Task: estimate the DFT-PBE result for B₃DyRe (P2₁/m).
Answer: volume 11 A^3/atom

Task: estimate the DFT (r2SCAN) result for Al₂BaTe₄ (P4/nbm).
Answer: density ρ 4.62 g cm⁻³, energy relative to competing phases -71 meV per atom and E_coh 3.70 eV atom⁻¹